Calculated properties

Calculations on Nb5Al (Cmmm) with PBEsol (remark: without LO-TO splitting) yield a highest zone-center phonon of 319 cm⁻¹.

Calculations on the (11-20) surface of La₂Pd₂SiAs (P-6m2, No. 187) (6.4 Å film) with r2SCAN+SOC yield a density of states within about 0.2 eV of the Fermi level of 0.748 states/eV per atom.

With r2SCAN+SOC, we obtain for the (110) surface of BaPtPdAl₂ (Cmme, No. 67) (8.9 Å film) a work function of 3.25 eV.

Calculations on Se substituting for Mg in wurtzite MgTe (P63mc) (1 in 18) with DD-PBE0 yield a theoretical widest gap near the Fermi level of 2.372 eV and a theoretical gap between filled and empty levels of 2.372 eV. When undoped MgTe (β, wurtzite, P63mc) is measured, the band gap is 3.49 eV (direct).

Calculations on a neutral Sb vacancy in Ba4SbTe2Br (I4/mmm) (40-atom cell) with HSE06 yield a theoretical widest gap near the Fermi level of 0.933 eV and a theoretical gap between filled and empty levels of 0.000 eV.

Calculations on Ti₃AlIr₄Co₁₆ (P-43m, No. 215) with revTPSS (remark: doubtful) yield a density of states within about 0.4 eV of the Fermi level of 1.155 states/eV per atom, a spin polarisation near the Fermi level of -57.49 % and a largest spin moment on one atom of 1.593 μB.

Calculations on the (11-20) surface of MgCd₂Sn₂Se₅ (R3m, No. 160) (8.1 Å film) with PBEsol yield an electron affinity of 4.22 eV.

With M06-SX, we obtain for InAl₂P₂Sb (P3m1, No. 156) (remark: doubtful: the average over energy may be far from the value at the Fermi level itself, and can even change the other way) a density of states within about 0.4 eV of the Fermi level of 0.051 states/eV per atom.

With optB88-vdW, we obtain for neutral antisite palladium on the platinum sublattice (PdPt) in Ba₈Pt₂Pd₃ (C2/m, No. 12) (26-atom cell) a density of states within about 0.4 eV of the Fermi level of 0.515 states/eV per atom.

With LDA, we obtain for the (110) surface of Ca₂AuN (Cmcm, No. 63) (3.4 Å film) (remark: doubtful: it includes the strain energy of another functional's geometry) a surface energy of 0.98 J/m².

Calculations on the (10-10) surface of Au3Ag3Al2 (P-62m) (6.3 Å film) with HSE06 yield a theoretical band gap of 0.00 eV.

With r2SCAN+SOC, we obtain for Hf₂Mn₃Ga (R-3m, No. 166) a density of states within about 0.4 eV of the Fermi level of 0.930 states/eV per atom.

With r2SCAN+D3(BJ)-ATM, we obtain for Hf₄ZrSTe₉ (Cm, No. 8) a formation energy of -1.08 eV per atom.

Calculations on substitutional manganese on the ruthenium site (MnRu) in La₅Ru₃Al₂ (I2₁3, No. 199) (1 in 12) with r2SCAN+rVV10 (remark: doubtful: it includes the strain energy of another functional's geometry) yield a substitution energy of 1.40 eV.

Calculations on ordered Sn₀.₅Ge₀.₅C₄ (Cm, No. 8) with PET-MAD-S 1.6 (machine-learned potential) yield a volume of 8.5 Å³ per atom.

Calculations on SrAu₃Zn₂ (P6/mmm, No. 191) with WC yield a density of states within about 0.4 eV of the Fermi level of 0.400 states/eV per atom.